DFT results

Compound & Symmetry & Case & Theory & Remark & Result \\
\hline
a Si dangling bond (backed by two O and one Ge) near the interface of SiO2 on Ge(001) & - & 1.1 Å into the amorphous SiO2 from interface 2, total charge 0, reaction: Si-H → bare Si + H in a nearby bond & HISS & one path at one site in one model; a route with other bond changes is lower; the same calculation in HSE06 missed its lab check & E_a,fwd 3.83 eV; activation energy of the reverse reaction 1.07 eV \\
MoCl5 adsorbed on β-Si3N4(0001) with 6.0 NH2 and 6.0 NH per nm² & - & coverage 0.67 per nm², intact & RPBE-D3//r2SCAN+rVV10 & not checked against measurements; the gap nearly closes, so it's sensitive to the cell and method & adsorption energy, defined as E(adsorbate/surface) − E(surface) − E(free adsorbate) -1.45 eV \\
reaction [RuCl2(CO)3]2(g) + 8 SiHCl3(g) → Ru2Si3(s) + 5 SiCl4(g) + 6 CO(g) + 8 HCl(g) & - & - & r2SCAN+rVV10//rev-vdW-DF2 & this method missed its lab check, putting depositions too far uphill & ΔE_elec of reaction 6.96 eV; reaction free energy at 200 °C with each gas at 1 bar 0.25 eV; reaction free energy at 300 °C with each gas at 1 bar -1.02 eV; reaction free energy at 400 °C with each gas at 1 bar -2.29 eV \\
gas-phase reaction SiH3Cl + NH3 → SiH2Cl(NH2) + H2 & - & - & ωB97M(2)//PBE0-D3(BJ) & - & heat of reaction at 298 K (ΔH, negative if exothermic) -53.7 kJ mol⁻¹ \\
wz-Al0.67Sc0.33N with a cation-site La concentration of 16.7% & - & biaxially strained (-3%) (0001) film, single Al24Sc16La8N48 SQS, coherent polarization reversal through the layered hexagonal phase & DFT-r2SCAN & not checked against measurements & ferroelectric switching barrier 375.3 meV per formula unit; energy of the switched state relative to the initial state, with the dopant sites unchanged 0.6 meV per formula unit; ferroelectric polarization P_s along c, half of the total reversal 2P_s 112.5 μC/cm2 \\
Ir (iridium) & Fm-3m, No. 225 & unsupported 0.22-nm-thick nanosheet with (111) faces, made, number of atomic layers N = 1 & PBEsol on rescaled r2SCAN geometries & the relaxation wasn't fully converged & largest atomic moment, m_max 0.90 μ_B; Σμ_i over all atoms in the 1-atom cell 0.90 μ_B \\
α-PbO2-type TiO2 with 2 Sc for Ti and 1 O vacancy in 8 formula units & - & lowest arrangement found, stress-free & r2SCAN+rVV10 & this method missed its lab check; the α-PbO2-type cell is partly reconstructed; these methods wrongly put other TiO2 phases below rutile; the α-PbO2-type cell's phonons weren't tested & energy difference ΔE relative to the rutile structure -14.9 meV per formula unit \\
porous organosilicate glass (SiCOH) with two methyl groups to three Si (modelled as Si27C18O45H54) & - & reaction Si-O + NH3 → Si-NH2 + H-O of one molecule with one Si-O bond, at one 1.63 Å bond picked for a low product, with the attacked Si bonded to 3 O and 1 C, and the leaving O to 2 Si at an angle of 138° to the bond & rev-vdW-DF2 on r2SCAN+rVV10 geometries & not checked against measurements; the glass is a bond-switching model & ΔE(free molecule + empty glass → pre-reaction complex) -0.33 eV \\
gas-phase reaction GeH2(PH3) → GeH2 + PH3 & - & - & PBE0-D3(BJ) & - & interatomic distance from germanium to the phosphorus atom of the leaving ligand in the reactant 2.403 angstrom; sum of Wiberg-Mayer bond orders to the leaving ligand 0.81; relaxed force constant of the breaking bond 95 N/m; net Bader charge on the leaving group in the reactant 0.13 e; electronic dissociation energy with fragments kept at their geometries in the reactant 115 kJ mol⁻¹ \\
the reaction SiH2N(CH3)2* → SiHN(CH3)2* + H* on Si-terminated tetragonal MoSi2(112) & - & - & r2SCAN+rVV10//rev-vdW-DF2 & the same calculation in rev-vdW-DF2 missed its lab check & activation barrier relative to the adsorbed reactant 0.75 eV \\
the aqueous cleavage of the Hf-O bond of Hf(OH)3-OHf(OH)3 (a cluster model of HfO2) by HF2⁻ & - & 1 further explicit water, etchant at 1 mol/L, a path on which the metal first binds the new group & PBE0-D3(BJ)/SMD//B3LYP-D4 & this method missed its lab check; includes the metal's uptake of water; the metal may hold too few waters; with so few waters the separated reactants lie too high, so the etchant seems too reactive; forms with a further bridge, which can be much lower, were left out & free energy of the Hf–O bond-breaking transition state TS4 relative to the isolated reactants at 25 °C -61.6 kJ mol⁻¹; G_rel of the product complex (25 °C, reference: infinitely separated reactants) -76.4 kJ mol⁻¹ \\
acetylacetone (enol) adsorbed on bare TiN(100) & - & coverage 0.86 per nm², intact & vdW-DF2 & - & shortest bond from adsorbate O to surface Ti 1.99 angstrom \\
amorphous HfO2 surface with an OH density of 6.7 nm⁻² & - & reaction O-H* + O-Hf(NEtMe)3* → (O)2Hf(NEtMe)2* + HNEtMe (later ligand exchange; following O-H* + Hf(NEtMe)4 → O-Hf(NEtMe)3* + HNEtMe; the grafted Hf is bonded to two O and one OH of the surface), 1.19 nm² slab cell & rev-vdW-DF2//r2SCAN+rVV10 & not checked against measurements; one patch of a glass that a learned potential made; other bonds change too & reaction energy ΔE_r to the isolated products 0.79 eV; desorption energy of the volatile product 1.03 eV \\
reaction Ir(Me-amd)(CO)2* → Ir(CH3NC(CH2)NCH3)(CO)2* + H* on Si-terminated IrSi(011) (axes b < a < c) & - & Me-amd: N,N'-dimethylacetamidinate & RPBE//rev-vdW-DF2 & this method puts whole depositions too far uphill & energy of reaction with all species adsorbed separately 0.31 eV \\
slab model of the tetragonal Hf0.5Zr0.5O2 (101) surface (P42/nmc, free-standing, 6 cation layers) & - & indexed on a 3.6 × 3.6 × 5.2 Å cell, Hf and Zr in alternate planes, bare, doped with 1 Ge for Hf per 45 Å² cell, dopants in the outermost cation layer & r2SCAN+rVV10 & not checked against measurements & ECN_av(Ge) 4.0; average bond length around germanium 1.813 angstrom; mean net atomic charge of Ge from Bader analysis 2.40 e; average change in bond vectors far from the dopants 0.01 angstrom \\
CoAl & Pm-3m & free-standing 1.2 nm thick (110) film, 6 atomic layers, with 8.9 Cl atoms/nm² adsorbed in an ordered layer on the top face & DFT-PBEsol & - & Cl height above the topmost atom of the film 1.71 angstrom; smallest Cl adatom–Co nearest-neighbour separation 2.24 angstrom; smallest Cl adatom–Al nearest-neighbour separation 2.43 angstrom \\
SiO2 on (111) silicon & - & O atom (bonded to 2 Si at 1.62 to 1.63 Å with an angle of 120°; 2.7 Å from the defect's centre; 5.8 Å into the amorphous SiO2 from the interface) at an O vacancy (charge 0; 5.1 Å into the amorphous SiO2 from the interface) in a stack & DFT-HSE06 & one small model of the interface & ground-state O partial charge from intrinsic atomic orbitals -0.92 e \\
gas-phase dissociative electron attachment e⁻ + GaHMe2 → GaHMe⁻ + CH3 & - & - & r2SCAN-D4//ωB97X-D3(BJ) & not checked against measurements & thermodynamic threshold energy at 0 K 2.04 eV \\
CC(O)CCO_ad → 2 CCO_ad on Mo(321) & - & - & RPBE//rev-vdW-DF2 & not checked against measurements & energy of reaction with all species adsorbed separately -0.49 eV \\
3C-silicon carbide & - & Sn incorporated on the C sublattice, uncharged & DFT-PBEsol & - & on-site IFC of Sn (isotropic) 24.8 eV/Å² \\
6-atom cluster of ruthenium on an α-cristobalite SiO2(101) slab terminated with 4.9 single silanols nm⁻² & - & - & r2SCAN+rVV10 & this method missed its lab check; reactions weren't searched for, so a lower one may exist & energy of the configuration with broken surface bonds relative to the lowest-energy intact one -1.06 eV \\
a-InGaZnO4 (cooling rate 270 K/ps) & - & O atom (bonded to 4 Zn; 3.16 Å from the defect) at interstitial H (charge -1; as a hydroxyl; nearest metals Zn at 2.5 Å, Ga at 2.6 Å, Zn at 2.6 Å, Ga at 2.8 Å and In at 2.8 Å) & HSE06 on r2SCAN geometries & such values missed their lab check; a learned potential made the glass; it may ionize in a larger cell; metals trap two of the electrons, and in HSE06 such forms are almost never as stable as charge +1 & NQCC C_Q for ¹⁷O -2.67 MHz \\
the gas-phase ion-pair formation e⁻ + B(SH)2 → B(SH)⁺ + SH⁻ + e⁻ & - & - & r2SCAN-D4//ωB97X-D3(BJ) & not checked against measurements & thermodynamic threshold energy at 0 K 10.40 eV \\
silicon-rich hydrogenated amorphous silicon nitride (SiN:H) with 13% H (modelled as Si52N56H16) & - & reaction Si-Si + HF → Si-F + H-Si of one molecule with one Si-Si bond, at one 2.41 Å bond picked as typical, with the attacked Si bonded to 1 H, 2 N and 1 Si, and the leaving Si to 3 N and 1 Si at angles of 107°, 110° and 111° to the bond & r2SCAN on r2SCAN+rVV10 geometries & barely checked against measurements; the glass is a bond-switching model; other bonds change too; probably about 0.2 eV too low, to judge by coupled cluster on molecules & transition state energy E_TS (referenced to the free gas and pristine glass) 1.64 eV; activation energy E_a from the lowest-energy pre-reaction state at the bond 1.55 eV \\